Fe9Co2Pt (space group P4/mmm, tetragonal) by SevenNet-0 (machine-learned potential) (remark: doubtful: it relaxed to a cell whose proportions differ from the given one's by over 8%) => volume per atom 12.1 Å^3/atom
Cd3ZnS2Te2 (space group Pm, monoclinic) by PBEsol => volume per atom 27.8 Å^3/atom